- rutile TiO2 with 1 Mg for Ti and 1 O vacancy in 8 formula units, lowest arrangement found, (101) film clamped to the lattice of IrO2, space group P1: PBEsol (remark: not checked against measurements; for one orientation of the dopants; the film keeps a shear from its dopants' order) imposed in-plane lattice strain via the basal cell edge (+ = tensile) -2.97 %, in-plane strain ε∥ applied via c (> 0 for tension) 6.09 %